Calculated properties

## BaSrO2 (R-3m), -4.5% biaxial strain in the (0001) plane, other dimensions held
PBEsol+D3(BJ) results
remark: without LO-TO splitting
highest zone-center phonon frequency: 472 cm⁻¹

## monoclinic GeBi2S2Te2 (Cm, monoclinic)
HSE06 results
theoretical smallest direct gap: 0.579 eV

## CoNiCu (C2), -4.5% biaxial strain in the (010) plane, other dimensions held
AM05 results
net magnetic moment: 0.67 μB per atom

## W4Mo3N7 (P-6m2), P-6m2 order with 21% unlike pairs
PBEsol results
volume: 10.0 Å³ per atom

## SeBr (Aea2), at 8 GPa
r2SCAN results
remark: doubtful
hole mass (harmonic mean over directions): 0.513 m_e

## LiCa2V3O9 (C2)
PBE+U results
formation energy: -2.71 eV per atom

## Y2O2Te (I4/mmm)
PBEsol results
density: 6.021 g/cm³
mean distance to the nearest neighbour: 2.459 Å
lattice constant a: 3.889 Å
lattice constant c: 12.30 Å
mean distance from the Y site to its 4 nearest neighbours: 2.223 Å

## monoclinic ordered PbS0.25Se0.75 (Pm, monoclinic), at 6 GPa
rev-vdW-DF2 results
theoretical band gap: 0.44 eV

## HfSn3S8 (P-4m2), at 3 GPa
r²SCAN+D3(BJ) results
lattice constant a: 4.228 Å
lattice constant c: 14.26 Å
density: 5.152 g/cm³
mean distance to the nearest neighbour: 2.456 Å
shortest distance from Hf to its first shell of neighbours: 2.420 Å
longest distance from Hf to its first shell of neighbours: 2.420 Å

## Ta3WC4 (C2/m), C2/m order with 46% unlike pairs
PBE results
formation energy: -0.44 eV per atom

## monoclinic Ga2NbSbO8 (Cm, monoclinic)
r2SCAN results
density: 5.376 g/cm³
mean distance to the nearest neighbour: 1.893 Å
lattice constant a: 12.38 Å
lattice constant b: 3.830 Å
lattice constant c: 6.579 Å
β of the conventional cell: 107.3 °

## rhombohedral CdCrSe2 (R3m, rhombohedral), +2% uniaxial strain along [11-20]
SevenNet-0 (machine-learned potential) results
energy relative to the unstrained cell: 0.677 meV/atom
uniaxial stress, positive in tension: 0.390 GPa